Q: What does r2SCAN molecular dynamics give for the recoil ejection of Ti from the surface of initially bare TiN(100), with N replaced by 2 O at 8.4 per nm² (0.71 nm² slab at 0 K, Ti launched along the outward normal from 0.61 Å below the top atom, 4 bonds to substrate O) (remark: not checked against measurements; the free atom's calculated spin isn't the real one's)?
A: The outward kinetic energy of the emitted titanium atom far from the surface, estimated for a recoil of 15.6 eV is 0.62 eV and the outward kinetic energy of the emitted titanium atom far from the surface, estimated for a recoil of 21.43 eV is 7.00 eV.